Computed values

hydroxylated hexagonal La2O3(0001) surface at a coverage of 10.0 OH nm⁻², Si atom (in H2ISi; bonded to 2 H and I, and to O of the surface) of reacted SiH2I2 (split into H2ISi (on O) and I (on La)), 0.83 nm⁻² coverage; r2SCAN ΔSCF on r2SCAN+rVV10 geometries (remark: not checked against measurements; one of several forms of this termination; the surface is metastable, as it has a lower form; other products may be lower; a little less sure, as it converged slowly); Si 2p3/2 BE shift relative to gas-phase SiH2I2 (Si bonded to 2 H and 2 I): -3.05 eV; electronic relaxation component of the Si 2p3/2 core-electron binding energy (CEBE) shift from Si coordinated by 2 H and 2 I in gas-phase SiH2I2: -0.67 eV